According to PBEsol, Ti2CaSrO6 (Fm-3m) has an electron band mass of 0.53 m_0.
According to SCAN, Ta2O5 (Cmmm) (-3% biaxial strain in the (001) plane) (remark: doubtful) has an electron band mass of 0.41 m_0.
At the PBEsol level, Sr2HfPbO6 (I4/m) shows an electron band mass of 0.41 m_0.
According to PBE+D3(BJ), SnPbAg2Se4 (I-4) has an electron band mass of 0.39 m_0.